First-principles data

According to r²SCAN, RbTlUO₄ (space group No. 107) has an electron band mass of 49.00 mₑ.
According to r2SCAN+rVV10, CsRb2InP2 (space group Ibam) has an electron band mass of 0.23 mₑ.
According to r2SCAN+U, Ba₃ZnU₂O₉ (space group No. 164) has an electron band mass of 5.00 mₑ.
According to r2SCAN+rVV10, Au₂ZrTe₃ (space group No. 12) has an electron band mass of 0.70 mₑ.